Calculations on ordered Ge$_{0.2}$Si$_{0.8}$C (P3m1, no. 156) with AK13 yield a mean electron effective mass of 0.41 m_e.
Calculations on CaGeTe$_{2}$ (R-3m, no. 166) with WC yield a mean electron effective mass of 0.18 m_e.
With DFT (LDA), we obtain for ordered Sc$_{0.5}$Al$_{0.5}$N (P3m1, no. 156) (remark: doubtful) a mean electron effective mass of 0.77 m_e.
Calculations on CaBa$_{2}$B$_{2}$SeS$_{5}$ (Cm, no. 8) with DFT-r2SCAN yield a mean electron effective mass of 0.91 m_e.
With DFT-PBEsol, we obtain for Li$_{2}$BeCl$_{4}$ (I-42m, no. 121) a mean electron effective mass of 0.49 m_e.
Calculations on ordered Ga$_{0.2}$Al$_{0.8}$Sb (I-4m2, no. 119) with mBJ yield a mean electron effective mass of 0.19 m_e.
With MVS, we obtain for GaCdSbTe (R3m, no. 160) a mean electron effective mass of 0.10 m_e.
Calculations on Ga2SSeTe (Cc, monoclinic) with DFT (LDA) yield a mean electron effective mass of 0.33 m_e.
With DFT-PBEsol, we obtain for Zn$_{2}$CdMg$_{2}$Se$_{5}$ (Imm2, no. 44) a mean electron effective mass of 0.12 m_e.
With MN15-L, we obtain for PbBaS$_{2}$ (Pm, no. 6) a mean electron effective mass of 0.33 m_e.
Calculations on Al$_{2}$In$_{6}$P$_{5}$As$_{3}$ (Cm, no. 8) with DFT-PBEsol yield a mean electron effective mass of 0.06 m_e.
With DFT-r2SCAN, we obtain for TlNa$_{2}$SbSe$_{4}$ (I-42m, no. 121) (remark: doubtful) a mean electron effective mass of 8.38 m_e.
Calculations on AuLuSrS$_{3}$ (Cmcm, no. 63) with MS1 yield a mean electron effective mass of 0.32 m_e.
Calculations on TlCdInBr6 (P312) with DFT (LDA) (remark: doubtful: it relaxed to a cell whose proportions differ from the given one's by over 8%) yield a mean electron effective mass of 0.71 m_e.
With DFT-PBEsol, we obtain for ordered BaS$_{0.25}$Se$_{0.75}$ (P4/mmm, no. 123) (remark: doubtful) a mean electron effective mass of 0.40 m_e.
Calculations on GeS$_{2}$O$_{8}$ (C2/m, no. 12) with DFT (LDA) yield a mean electron effective mass of 0.81 m_e.
With DFT-PBEsol, we obtain for AuKCsAs (Ama2, no. 40) a mean electron effective mass of 0.59 m_e.
With DFT-r2SCAN, we obtain for ordered Cs$_{0.8}$K$_{0.2}$H (R-3m, no. 166) (remark: doubtful) a mean electron effective mass of 0.50 m_e.
With r²SCAN+D3(BJ)-ATM, we obtain for KICl$_{2}$ (P6$_{3}$/mmc, no. 194) a mean electron effective mass of 0.85 m_e.
With DFT (LDA), we obtain for HfZnNa$_{2}$SeS$_{3}$ (Cm, no. 8) a mean electron effective mass of 0.63 m_e.
Calculations on Sn$_{2}$LaKO$_{6}$ (Imm2, no. 44) with DFT-r2SCAN yield a mean electron effective mass of 0.38 m_e.
With DFT-r2SCAN, we obtain for Ga$_{2}$CaO$_{4}$ (Cmcm, no. 63) a mean electron effective mass of 0.29 m_e.